Computed values

PET-OMat-S (machine-learned potential) predicts that tetragonal TaCr7 [I4/mmm] has a bulk modulus of 213 GPa.
PBEsol gives monoclinic Ti2Ta4N3 [Cm] a bulk modulus of 275 GPa.
PET-OMAD-S (machine-learned potential) predicts that tetragonal ZrGaSi2 [I4/mmm] has a bulk modulus of 124 GPa.
HSE06+D3(BJ) gives monoclinic Bi2S2Te [C2/m] a bulk modulus of 42 GPa.
PET-OMat-S (machine-learned potential) gives trigonal V2Ru [P-3m1] a bulk modulus of 226 GPa.
PBEsol gives tetragonal Ni2CuGa4 [I4/mmm] a bulk modulus of 134 GPa.
PBEsol gives tetragonal MgCd2Be2Te5 [I-4m2] a bulk modulus of 46 GPa.
PET-OMAD-S (machine-learned potential) gives orthorhombic ZrSi2C3 [Pmm2] a bulk modulus of 178 GPa.
PBEsol predicts that trigonal Sc6Sn2C [P-3m1] has a bulk modulus of 78 GPa.
PET-MAD-S 1.6 (machine-learned potential) gives CaCuZnAl [R3m] a bulk modulus of 55 GPa.
MACE-MPA-0 (machine-learned potential) gives Lu5ScTaO12 [P1] a bulk modulus of 155 GPa.
MACE-MPA-0 (machine-learned potential) gives orthorhombic Ag2HgSiSe4 [Pmn21] a bulk modulus of 42 GPa.